r2SCANh gives CdS2O6 in R-3 a computed band gap of 5.28 eV. r2SCAN+rVV10 gives LiTaOF4 in P4/n a shear modulus of 21 GPa and a Young's modulus of 53 GPa. r²SCAN predicts that Mg<sub>2</sub>SiS<sub>4</sub> in Pna2<sub>1</sub> has a volume of 22.8 Å³ per atom. HSE gives BaNiC<sub>2</sub> in Amm2 a computed band gap of 0.87 eV. HSE predicts that Ti3Fe2Os2Si in R-3m has a computed least direct gap of 0.93 eV. r2SCAN+rVV10 predicts that Cs<sub>2</sub>ThCl<sub>6</sub> in Cmcm has a formation energy of -2.57 eV per atom. Measurements on Cs2ThCl6 (P-3m1) find a formation enthalpy of -508.7 kcal/mol (298 K, solution calorimetry). r2SCAN+rVV10 with independent particles and HSE06's gap, at long wavelengths gives Cs<sub>2</sub>KAlAs<sub>2</sub> in Ibam (gap: HSE06, wavelength: 589, thickness: 500) a long-wave refractive index by independent particles of 2.52 and a long-wave birefringence by independent particles of 0.087. GW (G0W0 from r2SCAN) gives Li10Ti3Si2O15 in Cmc21 (start: r²SCAN) a computed band gap of 7.58 eV. PBE0 predicts that BaPb<sub>2</sub>F<sub>6</sub> in P321 has a formation energy of -2.93 eV per atom. r2SCAN+rVV10 gives Cs<sub>2</sub>KBiBr<sub>6</sub> in P-3m1 a density of 4.01 g/cm³, an energy above competing phases of 37 meV/atom and a cohesive energy of 2.96 eV/atom. r²SCAN predicts that Ti<sub>5</sub>Cu<sub>3</sub>As<sub>6</sub> in P-3m1 has a density of 6.33 g/cm³, a cohesive energy of 4.38 eV/atom and a states at Fermi level of 0.504 per eV per atom. GGA-PBEsol predicts that L10 NiCu has a volume of 10.8 Å³ per atom.